Calculations on the (110) face of chalcopyrite magnesium silicon arsenide with RPBE (remark: on (110), C next to Si, H to As) yield a dissociative chemisorption energy of CH4 with fragments on neighbouring sites at the RPBE level of 0.08 eV.